Computed values

chalcopyrite ZnSnN₂, Sn interstitial (Snᵢ) by HSE06 (remark: further charges may be stable) → (+1/0) defect level above the top of the valence band 1.17 eV, (+1/0) defect level below the bottom of the conduction band 0.00 eV
RuP₃ (space group P1̄), P-site Si (Si(P)), 2i, frac. coords. 0.16 0.78 0.34, growth conditions minimizing the defect's E_form by r²SCAN with HSE06 band edges → defect formation energy at mid-gap 0.45 eV
Mg3Sb2 (space group P-3m1), interstitial Mg, in the growth that favours it most by r²SCAN+rVV10 with HSE06 band edges (remark: further charges may be stable) → charge-state +2 formation energy (EF at the VB maximum) 0.21 eV, charge-state +1 formation energy (EF at the VB maximum) 0.82 eV, charge-state 0 formation energy (EF at the VB maximum) 1.43 eV
Sr2ZnP2 (space group Cmc21), Tb on Sr's site, site 4a at 0 0.03 0, in the growth that favours it most by r²SCAN+rVV10 with HSE06 band edges → charge-state +1 formation energy (EF at the VB maximum) -0.44 eV, charge-state 0 formation energy (EF at the VB maximum) 1.08 eV
MgNb2O6 (space group P42/mnm), (110) surface, ending in 2 O over O, from the bulk band edges by HSE06 → ionisation energy 8.34 eV
3C-SiC, defect pair of C-site N and a C monovacancy (N(C)–V(C)) by HSE06 → net spin magnetic moment ms at defect charge +3 0 Bohr magnetons, net spin magnetic moment ms at defect charge +2 1 Bohr magnetons, net spin magnetic moment ms at defect charge +1 0 Bohr magnetons, net spin magnetic moment ms at defect charge 0 1 Bohr magnetons, net spin magnetic moment ms at defect charge -1 0 Bohr magnetons
Ca₀.₂₆₇Sc₀.₇₃₃S (space group Fm3̄m), random substitutional alloy by r²SCAN → average volume per atom 18.9 Å³/atom
ordered In₀.₂₅Ga₀.₇₅N (110) (space group P4̄3m), outermost layer N, subsurface 2 Ga and, on the other side, outermost layer InGaN₂, subsurface N by r²SCAN → average surface energy of the two slab faces 1.78 J/m2, occupied surface-state level above the bulk VBM 0.12 eV, directionally averaged mean tensile surface stress f -0.3 N/m